DFT-r2SCAN run on polar orthorhombic ZrO2, Ba-on-Zr substitution (remark: this charge state isn't settled) finished: distance from the Ba atom to its nearest neighbour, O (charge 0) = 2.46 Å, displacement of the Ba atom from the lattice site (charge 0) = 0.47 Å
DD-RSH-CAM run on Zn2SnO4 in P4122, Ba on Sn's site finished: distance from the Ba atom to its nearest neighbour, O (charge 0) = 2.37 Å, displacement of the Ba atom from the lattice site (charge 0) = 0.40 Å, distance from the Ba atom to its nearest neighbour, O (charge -1) = 2.37 Å, displacement of the Ba atom from the lattice site (charge -1) = 0.41 Å, distance from the Ba atom to its nearest neighbour, O (charge -2) = 2.39 Å, displacement of the Ba atom from the lattice site (charge -2) = 0.36 Å